Computed values

Q: What does B3LYP-D4/C-PCM give for the second intermediate in the aqueous cleavage of the Si-O bond of SiH3-OH by HF (3 further explicit waters, etchant at 1 mol/L, associative path; at this point: adduct)?
A: The interatomic distance r(Si-O) for the bond to the departing group is 2.362 angstrom, the new Si–F bond length is 1.671 angstrom and the ∠(new bond, bond to LG) is 178 deg.